Simulation summary

Calculations on Ca2AuO2Cl (R-3m) with rSCAN yield a computed smallest direct gap of 3.338 eV. With HSE06 hybrid DFT, we obtain for ZnGaNO (Pca2₁) (+3% uniaxial strain along [100]) a computed smallest direct gap of 2.568 eV. Calculations on SnHg₄SeTe₄ (Imm2) with r2SCAN meta-GGA yield a computed smallest direct gap of 0.790 eV. With r2SCANh, we obtain for Pb₅ZnSTe₅ (P3m1) a computed smallest direct gap of 1.622 eV. With HSE06 hybrid DFT, we obtain for Ga₂Si₂O₇ (C2/m) (-1.2% uniaxial strain along [001]) a computed smallest direct gap of 5.689 eV. With GW (G0W0 from PBEsol), we obtain for CsNaO₈BrCl (R3m) a computed smallest direct gap of 7.514 eV and a median energy of the optical transitions of 15.66 eV. With HSE06 hybrid DFT, we obtain for Ba2GaTaO6 (Fm-3m) a computed smallest direct gap of 5.538 eV. Calculations on MgSnSSe (P6₃mc) with vdW-DF-cx yield a computed smallest direct gap of 1.757 eV.